{"formula": "Ni₆Ge₂Si", "sg": "P-62m, #189", "xc": "r2SCAN", "abs. cross section per particle volume (small sphere in water, 400–700 nm) [μm²/μm³]": 16, "abs. cross section per particle volume (small sphere in water, 700–1350 nm) [μm²/μm³]": 4.1}
{"formula": "Y6Pt2Al", "sg": "Immm", "xc": "r2SCAN", "abs. cross section per particle volume (small sphere in water, 400–700 nm) [μm²/μm³]": 21, "abs. cross section per particle volume (small sphere in water, 700–1350 nm) [μm²/μm³]": 5.4}